DFT results

r2SCAN+U shifted to the HSE06 gap gives KMn(CO3)F [P-6c2] a zero-frequency electronic refractive index of 1.57, an ε$_{inf}$ of 2.45, a real refractive index (589 nm) of 1.58, a double refraction at long wavelengths of 0.113, a birefringence at 589 nm of 0.119 and an Abbe number (ν$_d$) of 61.
r2SCAN shifted to the HSE06 gap gives PrBa$_2$SbO$_6$ [R-3] a zero-frequency electronic refractive index of 1.94, an ε$_{inf}$ of 3.76, a real refractive index (589 nm) of 1.97, a double refraction at long wavelengths of 0.017, a birefringence at 589 nm of 0.018 and an Abbe number (ν$_d$) of 43.
r2SCAN+rVV10 shifted to the HSE06 gap gives NpLiK$_2$Se$_4$ [P2/m] a zero-frequency electronic refractive index of 2.67, an ε$_{inf}$ of 7.15, a real refractive index (589 nm) of 2.53, a double refraction at long wavelengths of 0.565, a birefringence at 589 nm of 0.539 and an energy at which direct absorption first reaches 1 per micrometre of 1.14 eV.
r2SCAN+rVV10 shifted to the HSE06 gap gives Tl3Ce2PuS6 [C2/m] a zero-frequency electronic refractive index of 2.34, an ε$_{inf}$ of 5.49, a real refractive index (589 nm) of 2.44, a double refraction at long wavelengths of 0.046, a birefringence at 589 nm of 0.074 and an energy at which direct absorption first reaches 1 per micrometre of 2.71 eV.
r2SCAN shifted to the HSE06 gap predicts that ilmenite-type VCuO$_3$ [R-3] has a zero-frequency electronic refractive index of 3.74, an ε$_{inf}$ of 14.0, a real refractive index (589 nm) of 3.98, a double refraction at long wavelengths of 0.290, a birefringence at 589 nm of 0.325 and an energy at which direct absorption first reaches 1 per micrometre of 1.49 eV.
r2SCAN+rVV10 shifted to the HSE06 gap gives Tl$_2$KI$_3$ [Immm] a zero-frequency electronic refractive index of 2.16, an ε$_{inf}$ of 4.65, a real refractive index (589 nm) of 2.28, a double refraction at long wavelengths of 0.043, a birefringence at 589 nm of 0.069 and an Abbe number (ν$_d$) of 12.
r2SCAN+rVV10 shifted to the HSE06 gap gives TiInBa$_2$Te$_5$ [Cmc2$_1$] a zero-frequency electronic refractive index of 2.86, an ε$_{inf}$ of 8.17, a real refractive index (589 nm) of 3.59, a double refraction at long wavelengths of 0.113, a birefringence at 589 nm of 0.565 and an energy at which direct absorption first reaches 1 per micrometre of 1.43 eV.
r2SCAN shifted to the HSE06 gap gives CsBe$_4$B$_3$O$_9$ [Pnma] a zero-frequency electronic refractive index of 1.60, an ε$_{inf}$ of 2.56, a real refractive index (589 nm) of 1.61, a double refraction at long wavelengths of 0.032, a birefringence at 589 nm of 0.034 and an Abbe number (ν$_d$) of 83.
r2SCAN+rVV10 shifted to the HSE06 gap predicts that orthorhombic KRb₂Cl₃ [Immm] has a zero-frequency electronic refractive index of 1.54, an ε$_{inf}$ of 2.38, a real refractive index (589 nm) of 1.56, a double refraction at long wavelengths of 0.000, a birefringence at 589 nm of 0.000 and an Abbe number (ν$_d$) of 51.
r2SCAN+rVV10 shifted to the HSE06 gap predicts that C$_8$H$_{12}$CoN$_2$O$_4$S [Pmc2$_1$] has a zero-frequency electronic refractive index of 1.63, an ε$_{inf}$ of 2.66, a real refractive index (589 nm) of 1.65, a double refraction at long wavelengths of 0.073, a birefringence at 589 nm of 0.077 and an Abbe number (ν$_d$) of 61.
r2SCAN shifted to the HSE06 gap gives VP$_4$ [C2/c] a zero-frequency electronic refractive index of 4.02, an ε$_{inf}$ of 16.2, a real refractive index (589 nm) of 4.77, a double refraction at long wavelengths of 0.459, a birefringence at 589 nm of 1.065 and an energy at which direct absorption first reaches 1 per micrometre of 1.27 eV.
r2SCAN+U shifted to the HSE06 gap predicts that InCrAsO6 [P42nm] has a zero-frequency electronic refractive index of 2.44, an ε$_{inf}$ of 5.98, a real refractive index (589 nm) of 2.75, a double refraction at long wavelengths of 0.076, a birefringence at 589 nm of 0.388 and an energy at which direct absorption first reaches 1 per micrometre of 1.75 eV.